Calculated properties

compound  space group  theory  result  experiment
zinc-blende InP  -  r²SCAN+rVV10  electron effective mass for density of states calculations 0.080 m₀; conduction-band effective DOS at 300 K 5.7e+17 per cm³; energy offset of the second conduction band from the first 3.20 eV; mh 0.47 m₀; valence band DOS mass 1.5 m₀; valence-band effective DOS at 300 K 4.5e+19 per cm³  hole mass 0.64 m_e (density-of-states)
BaUBr6  Cc  r²SCAN+rVV10  electron effective mass for density of states calculations 18 m₀; conduction-band effective DOS at 300 K 1.9e+21 per cm³; separation between the lowest conduction band and the next one of the same spin 0.00 eV; valence band DOS mass 16 m₀; valence-band effective DOS at 300 K 1.6e+21 per cm³; splitting between the top valence band and the next same-spin band 0.00 eV  -
RbCaZnF6  Imma  DFT (r2SCAN)  electron effective mass for density of states calculations 11 m₀; conduction-band effective DOS at 300 K 9.4e+20 per cm³; mh 2.9 m₀; valence band DOS mass 3.5 m₀; valence-band effective DOS at 300 K 1.6e+20 per cm³; splitting between the top valence band and the next same-spin band 0.32 eV  -
CaZrO3  Pnma  DFT (r2SCAN)  electron effective mass for density of states calculations 3.3 m₀; conduction-band effective DOS at 300 K 1.5e+20 per cm³; energy offset of the second conduction band from the first 0.00 eV; mh 1.9 m₀; valence band DOS mass 1.9 m₀; valence-band effective DOS at 300 K 6.4e+19 per cm³  -